Calculated properties

monoclinic Ti5Te6Se2 in C2/m | PBEsol+DMFT | max. long-lived d moment (PM state) 0.405 μB | largest unscreened (instantaneous) d-shell local moment 1.609 μB | mass enhancement m*/m 1.357
Sc2Si4O11 in P-1, +0.8% uniaxial strain along [100] | rev-vdW-DF2 (remark: doubtful) | hole effective mass (harmonic mean over directions) 5.995 m_0
hexagonal ScPdGa in P-62m | HSE06 | average DOS within approximately ±0.2 eV of the Fermi level 0.410 states/eV per atom
Mn2Cu9Sb in P4/mmm | PBEsol | net magnetic moment μ 0.69 Bohr magnetons per atom